ZB gallium arsenide, P_Ga, total magnetic moment 0 μB for q = +2 and 1 μB for q = +1
functional: r2SCAN + one-dimensional multiphonon theory with HSE06 coupling
remark: from an extrapolated curve; other routes probably dominate; such values missed their lab check badly, and real capture can be far faster
direct multiphonon electron capture cross-section at 300 K, charge state +2: 8.3e-16 cm²

4H-silicon carbide, v_C-Ti_Si associate, hk configuration, C(h) and Si(k) sites, total magnetic moment 0 μ_B for q = +2 and 1 μ_B for q = +1
functional: HSE06 + one-dimensional multiphonon theory
remark: such values missed their lab check badly, and real capture can be far faster
direct multiphonon hole capture cross-section at 300 K, charge state +1: 8.3e-21 cm²
direct multiphonon hole capture cross-section at 150 K, charge state +1: 9.7e-22 cm²
direct multiphonon hole capture cross-section at 450 K, charge state +1: 2.7e-20 cm²
direct multiphonon rate coefficient for hole capture at T = 300 K into the defect with initial charge q = +1: 7.6e-14 cm³/s
E_a of the hole-capture cross-section σ_p(T) around 300 K (initial charge state q = +1): 0.08 eV